compound; space group; case; theory; remark; weak-field ordinary Hall coefficient at 295 K with the magnetic field along the a axis [×10⁻¹⁰ m³/C]; 295 K ordinary Hall coeff. (low field, B along b, − for electrons, + for holes) [×10⁻¹⁰ m³/C]; initial slope dρ_H/dB of the ordinary Hall resistivity at 295 K for B ∥ c (negative if electron-like) [×10⁻¹⁰ m³/C]; low-field ordinary Hall constant at 295 K, averaged over field directions (positive if hole-like) [×10⁻¹⁰ m³/C]
InSr; #43; r2SCAN structure, axes c < a < b; LAK + Boltzmann transport with a constant mean free path; "the same calculation in r2SCAN missed its lab check; its Fermi surface is small, so slight doping could change this greatly; so anisotropic that a polycrystal's value can lie far from the mean"; -30.3; 77.9; -83.5; -12.0